At the PET-MAD-S 1.6 (machine-learned potential) level, PbSn3Cs4I12 (Im-3m) (remark: doubtful: the cell and its end members may not have kept one structure) shows an energy of mixing from CsSnI3 and CsPbI3 in the Pm-3m structure of 1.542 meV/atom.

At the SevenNet-0 (machine-learned potential) level, Cs3SnPb2I9 (P-3m1) (remark: doubtful: the cell and its end members may not have kept one structure) shows an energy of mixing from CsSnI3 and CsPbI3 in the Pm-3m structure of 0.778 meV/atom.